DFT results

tetragonal Pd5CuIn4(1 1 0) surface [P4/mmm, #123], 4.5 Å slab | GGA-PBEsol | density of states within about 0.2 eV of the Fermi energy 0.522 states/eV per atom
tetragonal Fe4IrCoSi2 [P-4m2, #115], neutral antisite Co on the Ir sublattice (CoIr), 32-atom supercell, elemental reference states | r²SCAN | E_f 0.3 eV
monoclinic Y3Te2S2(0 0 1) surface [C2/m, #12], 14.4 Å slab | r²SCAN | ⟨dNN⟩ 2.822 angstrom | slab thickness between the outermost nuclei 12.93 angstrom | minimum interatomic distance 2.673 angstrom
YFeF6 [Fm-3m] | LDA+U | magnetization M 0.6 μB per atom
tetragonal PrMn2Ge2 [I4/mmm, #139] | mBEEF | magnetization M 1.8 μB per atom; vs measured: saturation moment per atom 0.78 μB (ThCr2Si2 type, powder, 4.2 K, at 20 kOe, Faraday method)
monoclinic CdSnZnO3(0 1 0) surface [P21/m, #11], 6.6 Å slab | HSE | theoretical energy gap 1.9 eV
orthorhombic CaPdO3 [Cmcm, #63], neutral O-site vacancy (VO) (4-fold site), 30-atom supercell, elemental reference states | SevenNet-0 (machine-learned potential) | E_f 1.4 eV
rhombohedral Cs4SSe [R-3m, #166], neutral Cs-site vacancy (VCs) (10-fold site), 24-atom supercell, elemental reference states | GGA-PBEsol | E_f 2.4 eV
orthorhombic RuWO5 [Amm2, #38] | GGA-PBEsol | density of states within about 0.2 eV of the Fermi energy 0.243 states/eV per atom | modulus of rigidity (Hill average) 93.43 GPa | polycrystalline Young's modulus (Hill) 245.4 GPa | Poisson's ratio (Voigt–Reuss–Hill average) 0.313 | polycrystalline longitudinal sound velocity 7.116 km/s | vt (polycrystal) 3.711 km/s
tetragonal zircon BiVO4 [I41/amd], Re substituting for V, 1 in 6 | HSE | theoretical widest DOS gap near the Fermi level EF 1.902 eV | theoretical gap between the highest occupied and lowest unoccupied levels 1.311 eV | net spin magnetization integrated over the cell 2 μ_B | highest spin moment of any atom 1.438 μ_B
NiSiSe [Pca21] | HSE (remark: doubtful: it includes the strain energy of another functional's geometry) | formation energy from the elements -0.4 eV/atom
monoclinic Nb4IrPd3Si4 [Pm, #6], Ga-on-Si substitution (GaSi) (site 4 of 4), 1/8 substitution | GGA-PBEsol | ΔE_sub 1.0 eV
Sc3PdCu8 [P3m1], neutral Pd-on-Sc antisite (next to 12 Cu and 4 Sc), 36-atom cell | HISS | density of states within about 0.4 eV of the Fermi energy 0.423 states/eV per atom
orthorhombic La2In(0 0 1) surface [Pnma, #62], 4.9 Å slab | GGA-PBEsol | γ_surf 1.0 J/m²
rhombohedral aluminum carbide [R-3m, #166], W-on-Al substitution (WAl) (4-fold site), 1/28 substitution | HSE (remark: doubtful: it includes the strain energy of another functional's geometry) | ΔE_sub 4.3 eV
monoclinic Nb2Mo2CN3(1 1 0) surface [P2/m, #10], 5.1 Å slab | HSEsol | workfunction 3.7 eV
Mg2Zn3Se4Te [R3m] | GGA-PBEsol | theoretical lowest direct band-gap energy E_dir 0.506 eV
hexagonal Mg3RhIn3 [P63/mmc, #194], Zn-on-In substitution (ZnIn), 1/12 substitution | r²SCAN | density of states within about 0.4 eV of the Fermi energy 0.347 states/eV per atom
HfTi4N4 [I4/m], (001) surface, 6.3 Å film | r²SCAN | workfunction 2.6 eV
tetragonal Ti8N4O [P-4m2, #115], P-on-N substitution (PN) (site 2 of 3), 1/8 substitution | rMS-RPBEl (remark: doubtful: it includes the strain energy of another functional's geometry) | ΔE_sub 3.2 eV
HfNi3Ge2 [P63/mmc] | BEEF-vdW | density of states within about 0.4 eV of the Fermi energy 0.573 states/eV per atom
CsCl-type cobalt monosilicide, Zn-on-Co substitution (ZnCo), 12.5% Zn doping | r²SCAN | a-axis length 2.789 angstrom | doped-site bond distance d_avg, averaged over the 8 nearest neighbours 2.476 angstrom | relative change in volume per atom 2.845 %
CdZn3S3Te [Cm], Bi substituting for S (site 3 of 3), 1 in 12 | LDA (remark: doubtful: it includes the strain energy of another functional's geometry) | ΔE_sub 2.6 eV
monoclinic Al3B5N5P3 [Cm, #8] | HSE06+D3(BJ) (remark: doubtful: it includes the strain energy of another functional's geometry) | formation energy from the elements -0.6 eV/atom